First-principles data

rutile O2Sn, tantalum-zinc pair (Ta_Sn–Zn_Sn), charge 0, spin 1/2, about Cs symmetry, nucleus: Sn with 6 O at 2.05 to 2.08 Å, 4.8 Å from the atom with the most spin, mean of 2 alike by PBEsol on HSE06 geometries (remark: the isotropic part lacks core polarization) → isotropic ¹¹⁹Sn hyperfine coupling constant A_iso 23.2 MHz, anisotropic ¹¹⁹Sn hyperfine coupling constant b (A∥ = a + 2b) -0.23 MHz
β-Ga2O3, beryllium-tin pair (Be_Ga–Sn_Ga), charge +1, spin 1/2, on the Ga site with 4 O at a mean 1.84 Å and the Ga site with 6 O at a mean 2.00 Å, about Cs symmetry, nucleus: Sn with 6 O at 2.02 to 2.09 Å, part of the defect, 3.58 Å from the atom with the most spin by r2SCAN on HSE06 geometries (remark: the isotropic part lacks core polarization) → isotropic ¹¹⁹Sn hyperfine coupling constant A_iso 0.29 MHz, anisotropic ¹¹⁹Sn hyperfine coupling constant b (A∥ = a + 2b) -0.64 MHz
diamond cubic Si (Fd-3m), S on Si's site next to Sn on Si's site, charge +1, spin 1/2, about C3v symmetry, nucleus: Sn with 3 Si at 2.53 Å and 1 S at 2.65 Å, part of the defect, 4.03 Å from the atom with the most spin by PBEsol on HSE06 geometries (remark: probably depends on the cell's size; the isotropic part lacks core polarization) → isotropic ¹¹⁹Sn hyperfine coupling constant A_iso -11.9 MHz, anisotropic ¹¹⁹Sn hyperfine coupling constant b (A∥ = a + 2b) -51.4 MHz
C-type O3Y2, tin-for-yttrium substitution, charge -2, spin 1/2, on the Y site with 6 O at a mean 2.28 Å, about C3 symmetry, nucleus: Sn with 3 O at 2.39 to 2.40 Å, part of the defect and with the most spin by r2SCAN on HSE06 geometries (remark: this charge is never the stable one; the isotropic part lacks core polarization) → isotropic ¹¹⁹Sn hyperfine coupling constant A_iso 1338 MHz, anisotropic ¹¹⁹Sn hyperfine coupling constant b (A∥ = a + 2b) -430 MHz
α-quartz O2Si, tin-copper pair (Sn_Si–Cu_i), charge +2, spin 1/2, about C1 symmetry, nucleus: Sn with 4 O at 1.86 to 2.00 Å, part of the defect, 2.98 Å from the atom with the most spin by PBEsol on HSE06 geometries (remark: the isotropic part lacks core polarization) → isotropic ¹¹⁹Sn hyperfine coupling constant A_iso 52.0 MHz, anisotropic ¹¹⁹Sn hyperfine coupling constant b (A∥ = a + 2b) -2.85 MHz
alpha-Ge, tin-hydrogen pair (Sn_Ge–H_i), at the measured lattice, charge 0, spin 1/2, about C3v symmetry, nucleus: Sn with 4 Ge at 2.60 to 2.84 Å, part of the defect and with the most spin by r2SCAN on HSE06 geometries (remark: this charge is never the stable one; sensitive to the k-mesh; rough, as it's sensitive to the k-mesh; the isotropic part lacks core polarization) → isotropic ¹¹⁹Sn hyperfine coupling constant A_iso -2080 MHz, anisotropic ¹¹⁹Sn hyperfine coupling constant b (A∥ = a + 2b) -244 MHz
zincblende AsGa, tin-vacancy pair (Sn_Ga–V_As), charge +1, spin 1/2, about Cs symmetry, nucleus: Sn with 3 As at 2.71 to 2.73 Å, part of the defect, 3.32 Å from the atom with the most spin by r2SCAN on HSE06 geometries (remark: this charge is never the stable one; the isotropic part lacks core polarization) → isotropic ¹¹⁹Sn hyperfine coupling constant A_iso -2713 MHz, anisotropic ¹¹⁹Sn hyperfine coupling constant b (A∥ = a + 2b) -52.9 MHz